First-principles data

Formula; Space group; System; Theory; Heat of solution of Zr [eV]; Heat of solution of Zr at saturation [eV]; Change of volume by one atom of Zr [Å³]
Ti2Hf2N3; No. 12; Zr at infinite dilution; DFT (r2SCAN); -0.51; 0.15; 0.9